Computed values

| Crystal | Space group | Case | Method | Remark | Result | experiment |
|---|---|---|---|---|---|---|
| BaP$_{2}$Zn$_{2}$ | I4/mmm | - | DFT-PBEsol | doubtful | electronic density of states near the Fermi level (within about 0.2 eV) 0.047 states/eV per atom | - |
| Au$_{2}$Bi | P6$_{3}$/mmc | - | PBE+D3 | - | electronic density of states near the Fermi level (within about 0.2 eV) 0.372 states/eV per atom | - |
| N$_{3}$Ta$_{2}$Zr | P-6 | - | DFT-PBE | - | electronic density of states near the Fermi level (within about 0.2 eV) 0.231 states/eV per atom | - |
| As$_{2}$BIn | P3m1 | - | DFT-PBE | - | electronic density of states near the Fermi level (within about 0.2 eV) 0.168 states/eV per atom; mean carrier speed at the Fermi energy 3.894 10⁵ m/s | - |
| Fe$_{3}$Ni$_{2}$ | Fmmm | biaxial ε$_{∥}$ = +0.5%, (001) plane | DFT-PBEsol | - | electronic density of states near the Fermi level (within about 0.2 eV) 1.051 states/eV per atom; spin polarisation near the Fermi level -16.53 %; largest atomic spin magnetic moment 2.421 μ_B; strain-induced change in total energy 0.470 meV/atom; average in-plane stress (tensile positive) 1.555 GPa | unstrained Fe0.6Ni0.4 (alloy, Fm-3m): ordered moment 2.44 μB (polycrystal, for Fe, 298 K, disordered, neutron scattering) |
| AuBiHg$_{2}$ | F-43m | - | DFT-PBE | - | electronic density of states near the Fermi level (within about 0.2 eV) 0.547 states/eV per atom; mean carrier speed at the Fermi energy 7.704 10⁵ m/s | - |
| antiperovskite CCdNi$_{3}$ | - | - | r²SCAN+rVV10 | - | electronic density of states near the Fermi level (within about 0.2 eV) 0.809 states/eV per atom | - |
| Co$_{2}$NiSi$_{6}$ | P-3m1 | under 12 GPa | DFT (LDA) | - | electronic density of states near the Fermi level (within about 0.2 eV) 0.207 states/eV per atom | - |
| ordered Hf$_{0.2}$Zr$_{0.8}$N | R-3m | biaxial ε$_{∥}$ = +1%, (0001) plane | DFT-PBE | - | electronic density of states near the Fermi level (within about 0.2 eV) 0.346 states/eV per atom; strain-induced change in total energy 3.049 meV/atom; average in-plane stress (tensile positive) 4.170 GPa | - |
| NiAs-type molybdenum mononitride | P6$_{3}$/mmc | - | rev-vdW-DF2 | - | electronic density of states near the Fermi level (within about 0.2 eV) 0.458 states/eV per atom; mean carrier speed at the Fermi energy 7.044 10⁵ m/s | - |
| NbVN2 | P3m1 | +1% uniaxial strain along [1-100] | vdW-DF-cx | doubtful: the average over energy may be far from the value at the Fermi level itself, and can even change the other way | electronic density of states near the Fermi level (within about 0.2 eV) 0.556 states/eV per atom | - |
| In | Fm-3m | - | DFT-r2SCAN | - | electronic density of states near the Fermi level (within about 0.2 eV) 0.444 states/eV per atom; mean carrier speed at the Fermi energy 14.98 10⁵ m/s; second-order elastic constant C$_{11}$ 42.52 GPa; second-order elastic constant C$_{12}$ 42.76 GPa; second-order elastic constant C$_{44}$ 7.49 GPa | - |